Within DFT (r2SCAN), the 99Ru Mössbauer spectrum of PtRhRu (Pmmn, orthorhombic) is found to have a Ru Mössbauer isomer shift with respect to ruthenium metal of -0.14 mm/s, a quadrupolar coupling constant at the Ru nucleus of 0.13 mm/s, an electric field gradient (EFG) V_zz at ruthenium nuclei of 1.63 ×10²¹ V/m² and an asymmetry parameter of the electric field gradient at Ru of 0.75.
Within DFT (r2SCAN), the 99Ru Mössbauer spectrum of Y2ZrRu (Imm2) is found to have a Ru Mössbauer isomer shift with respect to ruthenium metal of 0.05 mm/s, a quadrupolar coupling constant at the Ru nucleus of -0.88 mm/s, an electric field gradient (EFG) V_zz at ruthenium nuclei of -11.3 ×10²¹ V/m² and an asymmetry parameter of the electric field gradient at Ru of 0.52.
Within DFT (r2SCAN), the 99Ru Mössbauer spectrum of TaNbVRu (F-43m) is found to have a Ru Mössbauer isomer shift with respect to ruthenium metal of 0.16 mm/s and a quadrupolar coupling constant at the Ru nucleus of 0.00 mm/s.
The 99Ru Mössbauer spectrum of Ga2Ru2CaC (P4/mmm, tetragonal) was studied in DFT (r2SCAN), where its Ru Mössbauer isomer shift with respect to ruthenium metal equals -0.36 mm/s, its quadrupolar coupling constant at the Ru nucleus equals -0.44 mm/s, its electric field gradient (EFG) V_zz at ruthenium nuclei equals -5.73 ×10²¹ V/m² and its asymmetry parameter of the electric field gradient at Ru equals 0.26.
The 99Ru Mössbauer spectrum of InRuKH6 (P312, trigonal) was studied in DFT (r2SCAN), where its Ru Mössbauer isomer shift with respect to ruthenium metal equals -0.20 mm/s, its quadrupolar coupling constant at the Ru nucleus equals 0.03 mm/s, its electric field gradient (EFG) V_zz at ruthenium nuclei equals 0.39 ×10²¹ V/m² and its asymmetry parameter of the electric field gradient at Ru equals 0.00.
The 99Ru Mössbauer spectrum of Mg2CoRuAs2 (Ibam) was studied in DFT (r2SCAN), where its Ru Mössbauer isomer shift with respect to ruthenium metal equals -0.55 mm/s, its quadrupolar coupling constant at the Ru nucleus equals -0.20 mm/s, its electric field gradient (EFG) V_zz at ruthenium nuclei equals -2.61 ×10²¹ V/m² and its asymmetry parameter of the electric field gradient at Ru equals 0.53.
The 99Ru Mössbauer spectrum of ZnRuMo (I4mm, tetragonal) was studied in DFT (r2SCAN), where its Ru Mössbauer isomer shift with respect to ruthenium metal equals -0.13 mm/s, its quadrupolar coupling constant at the Ru nucleus equals -0.39 mm/s, its electric field gradient (EFG) V_zz at ruthenium nuclei equals -5.03 ×10²¹ V/m² and its asymmetry parameter of the electric field gradient at Ru equals 0.00.
Within DFT (r2SCAN), the 99Ru Mössbauer spectrum of CaCu3Mn2Ru2O12 (C2/m) is found to have a Ru Mössbauer isomer shift with respect to ruthenium metal of -0.12 mm/s, a quadrupolar coupling constant at the Ru nucleus of -0.28 mm/s, an electric field gradient (EFG) V_zz at ruthenium nuclei of -3.58 ×10²¹ V/m² and an asymmetry parameter of the electric field gradient at Ru of 0.86.